Simulation summary

When a two-dimensional crystal of ordered SnS0.5Se0.5 is calculated with WC, the theoretical bandgap is 0.9 eV.
We ran DFT-LDA on Sr2CaMgCl8 in Cmmm, orthorhombic (+2% biaxial strain in the (100) plane) and found that its theoretical bandgap is 4.4 eV.
We ran PET-OMAD-S (machine-learned potential) on Hf2O in P-3m1 and found that its average volume per atom is 15 Å^3/atom.
When Sr2IrO4 (distrontium iridium tetroxide) in P2/m, monoclinic is calculated with vdW-DF-cx, the net magnetization is 0.1 μ_B/atom. In the lab, Sr2IrO4 (I41/acd) shows a saturation moment per atom of 0.0071 μB (polycrystal, 5 K, weak ferromagnet, value at 70 kOe, magnetometry).
When CuPt4Ag3 in P3m1, trigonal is calculated with MS-B86bl, the D(E) averaged from about 0.2 eV below to about 0.2 eV above EF is 0.903 states/eV per atom.
We ran r2SCAN+SOC on U3Si (triuranium silicide) in I4/mmm, tetragonal and found that its E_form is -0.3 eV per atom. In the lab, U3Si (I4/mcm) shows a formation enthalpy of -22 kcal/mol (298 K).
We ran WC on In2Se (indium(I) selenide) in C2/m, monoclinic (-2.4% biaxial strain in the (100) plane) and found that its D(E) averaged from about 0.2 eV below to about 0.2 eV above EF is 0.235 states/eV per atom.
When CrS (chromium monosulfide) in P6_3/mmc, hexagonal (on the lattice of CrSe) is calculated with MS0, the net magnetization is 2.0 μ_B/atom.